First-principles data

r²SCAN run on alpha-quartz SiO₂, N_O-Ge_Si complex, charge 0, C1 symmetry, atom: the defect's N, with 1 Si and 1 Ge as neighbours finished: bond angle θ(Si-N-Ge) = 129 deg